DFT results

crystal & space group & functional & result \\
\hline
LaMg3Ir2 & C2/m & r²SCAN & reflectance at 450 nm 55 %; reflectance at 550 nm 56 %; reflectance at 633 nm 59 %; reflectance at 650 nm 59 % \\
ordered Ta₀.₅Nb₀.₅Cr₂ & F4̄3m, no. 216 & r²SCAN & C_abs/V of a small sphere in water (400–700 nm) 8.0 μm²/μm³; C_abs/V of a small sphere in water (700–1350 nm) 2.5 μm²/μm³ \\
SrCa₂Sn₄ & C2/c, no. 15 & r²SCAN & N_4d(EF) of Sr in states/(eV·Sr atom) 0.21; N_3d(EF) of Ca in states/(eV·Ca atom) 0.13; N_5s(EF) of Sn in states/(eV·Sn atom) 0.023; N_5p(EF) of Sn in states/(eV·Sn atom) 0.17 \\
BeGaVO₄ & Cmcm, no. 63 & r²SCAN+U & heat of formation -2.5 eV/atom \\
Li₂TlInTe₄ & I4̄, no. 82 & r²SCAN+rVV10 & hull distance 49 meV per atom; atomisation energy per atom 2.91 eV/atom; mass per unit volume 5.28 g/cc; DFT+SOC formation energy -0.628 eV/atom \\
Y8Ir & P-62m & r²SCAN & density of states at the Fermi level 0.92 per eV per atom \\
Li2CePuF8 & I-4 & r²SCAN+U & heat of formation -3.9 eV/atom \\
C₆H₁₀Cu₂N₂₀ & P2₁/c, no. 14 & r²SCAN+rVV10 & me* along b 8.4 m₀ \\
Ta3NbC2As2 & P3m1 & r²SCAN & worst-axis ρ0λ 13.6 ×10⁻¹⁶ Ω m² \\
CaScCu₂Ga₂ & P3̄m1, no. 164 & r²SCAN & average partial charge on calcium by Bader partitioning 1.42 e; average partial charge on scandium by Bader partitioning 1.52 e; average partial charge on copper by Bader partitioning -0.79 e; average partial charge on gallium by Bader partitioning -0.68 e \\
MnPt₂Zn & P4/mmm, no. 123 & r²SCAN & imaginary dielectric function ε2 (interband only) at 3 eV 13; imaginary dielectric function ε2 (interband only) at 5 eV 6.9 \\
Mg₃NiGa₃Ge₂ & P6̄2m, no. 189 & r²SCAN & Ni 3d PDOS per atom integrated over occupied states 8.9; mean energy of the filled nickel 3d states measured from the Fermi level -2.20 eV; Ga 4s PDOS per atom integrated over occupied states 1.2; mean energy of the filled gallium 4s states measured from the Fermi level -6.72 eV; Ga 4p PDOS per atom integrated over occupied states 2.5; mean energy of the filled gallium 4p states measured from the Fermi level -4.05 eV \\
VRuPt2 & P4/mmm & r²SCAN & single-crystal elastic constant C11 412 GPa; single-crystal elastic constant C12 204 GPa; single-crystal elastic constant C13 179 GPa; single-crystal elastic constant C33 446 GPa; single-crystal elastic constant C44 196 GPa; single-crystal elastic constant C66 208 GPa \\
Ca₃AlO & Pm3̄m, no. 221 & r²SCAN & real part ε1 of the complex permittivity for 633 nm light 5.9; ε″(633 nm) 5.4 \\
C₁₀H₁₈N₂O₈Zn & P2₁/c, no. 14 & r²SCAN+rVV10 & single-crystal elastic constant C46 0.3 GPa \\
Cs₂CeO₃ & Cmc2₁, no. 36 & r²SCAN & Pugh's ductility index (B/G) 2.67; longitudinal sound velocity 3.26 km s⁻¹; shear sound velocity 1.63 km s⁻¹; Debye-averaged speed of sound 1.83 km s⁻¹; Debye temperature θD 189 K; minimal lattice thermal conductivity (k_min) 0.44 W/(m·K) \\
Co4Ir5 & I4/mmm & r²SCAN & single-crystal elastic constant C11 452 GPa; single-crystal elastic constant C12 131 GPa; single-crystal elastic constant C13 196 GPa; single-crystal elastic constant C33 410 GPa; single-crystal elastic constant C44 178 GPa; single-crystal elastic constant C66 93.6 GPa \\
CaYPd₅As₂ & P4/mmm, no. 123 & r²SCAN & reflectance at 450 nm 48 %; reflectance at 550 nm 57 %; reflectance at 633 nm 60 %; reflectance at 650 nm 61 % \\
Ca₂MgRh₄Ga₃ & P4̄m2, no. 115 & r²SCAN & first-neighbor distance r(Rh–Ga) 2.45 Å; first-neighbor distance r(Mg–Rh) 2.53 Å; first-neighbor distance r(Ca–Rh) 3.19 Å \\
ordered Ba₀.₅Sr₀.₅NiAs₂ & Amm2, no. 38 & r²SCAN & unscreened intraband plasma energy 3.40 eV; lowest principal unscreened plasma frequency 2.05 eV; energy of the lowest plasmon mode 14.28 eV; localized surface plasmon resonance quality factor −ε1/ε2 at 633 nm 0.05; fraction of incident sunlight absorbed by an opaque specimen 47 %; luminous transmittance of a 10 nm thick film 37 % \\
Ba₂RhAgIn₆ & P3̄m1, no. 164 & r²SCAN & C_abs/V of a small sphere in water (400–700 nm) 17 μm²/μm³; C_abs/V of a small sphere in water (700–1350 nm) 6.8 μm²/μm³ \\
CeGdH2Br4 & P-6m2 & r²SCAN+rVV10 & mean atomic volume 24 Å³ per atom \\
Mg2PtGa2 & C2/m & r²SCAN & mean Bader atomic volume of magnesium 6.7 Å³; mean Bader atomic volume of platinum 31.0 Å³; mean Bader atomic volume of gallium 23.5 Å³ \\
ordered Cd₀.₅Zn₀.₅Te₀.₇₅Se₀.₂₅ & C2, no. 5 & HSE06 & theoretical energy band gap 1.8 eV \\